First-principles data

We ran r2SCAN on SrLu2O4 (Pnma) (at 600 K) and found that its 50% quantile of the κL-weighted phonon frequency distribution is 61 cm⁻¹ and its 90% quantile of the κL-weighted phonon frequency distribution is 151 cm⁻¹. When ScPSe2S2 (P-1, triclinic) (T = 600 K) is calculated with r2SCAN+rVV10, the 50% quantile of the κL-weighted phonon frequency distribution is 34 cm⁻¹ and the 90% quantile of the κL-weighted phonon frequency distribution is 113 cm⁻¹. When Rb2ZnGeSe4 (I-42m) (at 300 K) is calculated with r2SCAN+rVV10, the 50% quantile of the κL-weighted phonon frequency distribution is 43 cm⁻¹ and the 90% quantile of the κL-weighted phonon frequency distribution is 122 cm⁻¹. We ran r2SCAN+rVV10 on Ba4SeS3 (P2/m) (at 300 K) and found that its 50% quantile of the κL-weighted phonon frequency distribution is 44 cm⁻¹ and its 90% quantile of the κL-weighted phonon frequency distribution is 101 cm⁻¹. We ran r2SCAN on CuTm2B4O10 (P21/c, monoclinic) (T = 600 K) and found that its 50% quantile of the κL-weighted phonon frequency distribution is 65 cm⁻¹ and its 90% quantile of the κL-weighted phonon frequency distribution is 652 cm⁻¹. When Gd3AlVS7 (P63) (at 600 K) is calculated with r2SCAN, the 50% quantile of the κL-weighted phonon frequency distribution is 36 cm⁻¹ and the 90% quantile of the κL-weighted phonon frequency distribution is 120 cm⁻¹. We ran r2SCAN+rVV10 on ZrCl3 (C2/m, monoclinic) (T = 300 K) and found that its 50% quantile of the κL-weighted phonon frequency distribution is 40 cm⁻¹ and its 90% quantile of the κL-weighted phonon frequency distribution is 98 cm⁻¹. We ran r2SCAN+rVV10 on AsO2 (Pnma, orthorhombic) (T = 300 K) and found that its 50% quantile of the κL-weighted phonon frequency distribution is 56 cm⁻¹ and its 90% quantile of the κL-weighted phonon frequency distribution is 270 cm⁻¹. We ran r2SCAN on α-AlNaO2 (T = 600 K) and found that its 50% quantile of the κL-weighted phonon frequency distribution is 208 cm⁻¹ and its 90% quantile of the κL-weighted phonon frequency distribution is 469 cm⁻¹. When MoMgO4 (Cmcm, orthorhombic) (T = 600 K) is calculated with r2SCAN, the 50% quantile of the κL-weighted phonon frequency distribution is 86 cm⁻¹ and the 90% quantile of the κL-weighted phonon frequency distribution is 301 cm⁻¹. When orthorhombic SiP2 (Pnma, orthorhombic) (T = 600 K) is calculated with r2SCAN+rVV10, the 50% quantile of the κL-weighted phonon frequency distribution is 83 cm⁻¹ and the 90% quantile of the κL-weighted phonon frequency distribution is 191 cm⁻¹. We ran r2SCAN on RuMgLaSrO6 (Pc, monoclinic) (T = 300 K) and found that its 50% quantile of the κL-weighted phonon frequency distribution is 52 cm⁻¹ and its 90% quantile of the κL-weighted phonon frequency distribution is 179 cm⁻¹.